Computed values

| crystal | space group | theory | result |
|---|---|---|---|
| Y2CoNiC | P4/mmm | DFT-r2SCAN | worst-axis resistivity scaling figure of merit ρ_0 × λ 20.5 ×10⁻¹⁶ Ω m² |
| LaAuSb2 | I4/mmm | r²SCAN+rVV10 | worst-axis resistivity scaling figure of merit ρ_0 × λ 156 ×10⁻¹⁶ Ω m² |
| tau-manganese aluminum | - | DFT-r2SCAN | worst-axis resistivity scaling figure of merit ρ_0 × λ 22.2 ×10⁻¹⁶ Ω m² |
| Ni8Al2Sb | C2/m | DFT-r2SCAN | worst-axis resistivity scaling figure of merit ρ_0 × λ 11.4 ×10⁻¹⁶ Ω m² |
| ScHf3Rh4 | Pmmm | DFT-r2SCAN | worst-axis resistivity scaling figure of merit ρ_0 × λ 13.2 ×10⁻¹⁶ Ω m² |
| Ti2AuZn | P4/mmm | DFT-r2SCAN | worst-axis resistivity scaling figure of merit ρ_0 × λ 15.6 ×10⁻¹⁶ Ω m² |
| Zn3Al5 | P4/mmm | DFT-r2SCAN | worst-axis resistivity scaling figure of merit ρ_0 × λ 8.44 ×10⁻¹⁶ Ω m² |
| Rh7Ir2 | P-31m | DFT-r2SCAN | worst-axis resistivity scaling figure of merit ρ_0 × λ 4.75 ×10⁻¹⁶ Ω m² |
| Y2Ni3AuSi4 | P-4m2 | DFT-r2SCAN | worst-axis resistivity scaling figure of merit ρ_0 × λ 21.4 ×10⁻¹⁶ Ω m² |
| Sc3Fe4P4 | Immm | DFT-r2SCAN | worst-axis resistivity scaling figure of merit ρ_0 × λ 25.3 ×10⁻¹⁶ Ω m² |
| Ti2MnAl3 | P63/mmc | DFT-r2SCAN | worst-axis resistivity scaling figure of merit ρ_0 × λ 45.6 ×10⁻¹⁶ Ω m² |
| La5B2O2N4 | C2/m | DFT-r2SCAN | worst-axis resistivity scaling figure of merit ρ_0 × λ 57.3 ×10⁻¹⁶ Ω m² |
| Pt9InGa2 | P4/mmm | DFT-r2SCAN | worst-axis resistivity scaling figure of merit ρ_0 × λ 19.8 ×10⁻¹⁶ Ω m² |
| MnRu2 | Cmcm | DFT-r2SCAN | worst-axis resistivity scaling figure of merit ρ_0 × λ 16.1 ×10⁻¹⁶ Ω m² |
| Fr3TlAs | Cmcm | r²SCAN+rVV10 | worst-axis resistivity scaling figure of merit ρ_0 × λ 86.3 ×10⁻¹⁶ Ω m² |
| ordered Cr2Sn0.5Ge0.5N | P-6m2 | DFT-r2SCAN | worst-axis resistivity scaling figure of merit ρ_0 × λ 118 ×10⁻¹⁶ Ω m² |
| Fe2Pd5Pt | Pbam | DFT-r2SCAN | worst-axis resistivity scaling figure of merit ρ_0 × λ 14.1 ×10⁻¹⁶ Ω m²; degree of spin polarization of the current 61 % |
| Ni3Pt4Zn | I4/mmm | DFT-r2SCAN | worst-axis resistivity scaling figure of merit ρ_0 × λ 12.5 ×10⁻¹⁶ Ω m²; degree of spin polarization of the current 43 % |
| La2Ga3Al2 | Cmcm | DFT-r2SCAN | worst-axis resistivity scaling figure of merit ρ_0 × λ 37.4 ×10⁻¹⁶ Ω m² |
| Y2NiRhAl4 | Amm2 | DFT-r2SCAN | worst-axis resistivity scaling figure of merit ρ_0 × λ 24.1 ×10⁻¹⁶ Ω m² |
| Fe2Pt | C2/m | DFT-r2SCAN | worst-axis resistivity scaling figure of merit ρ_0 × λ 13.0 ×10⁻¹⁶ Ω m²; degree of spin polarization of the current 68 % |
| CrAu8Al2 | C2/m | DFT-r2SCAN | worst-axis resistivity scaling figure of merit ρ_0 × λ 15.9 ×10⁻¹⁶ Ω m²; degree of spin polarization of the current 7 % |
| CaRu2C2 | I4/mmm | DFT-r2SCAN | worst-axis resistivity scaling figure of merit ρ_0 × λ 41.0 ×10⁻¹⁶ Ω m² |
| Sc2CoCuIn4 | Amm2 | DFT-r2SCAN | worst-axis resistivity scaling figure of merit ρ_0 × λ 33.9 ×10⁻¹⁶ Ω m² |
| Y3Rh2Ge7 | Cmmm | DFT-r2SCAN | worst-axis resistivity scaling figure of merit ρ_0 × λ 32.8 ×10⁻¹⁶ Ω m² |
| ZnIn2Ga2 | R-3m | DFT-r2SCAN | worst-axis resistivity scaling figure of merit ρ_0 × λ 7.60 ×10⁻¹⁶ Ω m² |
| VMoAs4 | Cm | DFT-r2SCAN | worst-axis resistivity scaling figure of merit ρ_0 × λ 53.7 ×10⁻¹⁶ Ω m²; degree of spin polarization of the current 6 % |
| Cu3Zn3Ga | Cmmm | DFT-r2SCAN | worst-axis resistivity scaling figure of merit ρ_0 × λ 9.98 ×10⁻¹⁶ Ω m² |
| LaAu2InGa | P4/nmm | DFT-r2SCAN | worst-axis resistivity scaling figure of merit ρ_0 × λ 24.4 ×10⁻¹⁶ Ω m² |
| LiEuCo4P4 | P4/mmm | DFT-r2SCAN | worst-axis resistivity scaling figure of merit ρ_0 × λ 19.9 ×10⁻¹⁶ Ω m²; degree of spin polarization of the current -9 % |
| Sr3Sc2Bi4 | C2/m | r²SCAN+rVV10 | worst-axis resistivity scaling figure of merit ρ_0 × λ 273 ×10⁻¹⁶ Ω m² |
| Sr2Pt5Cu5 | Pmmm | DFT-r2SCAN | worst-axis resistivity scaling figure of merit ρ_0 × λ 20.2 ×10⁻¹⁶ Ω m² |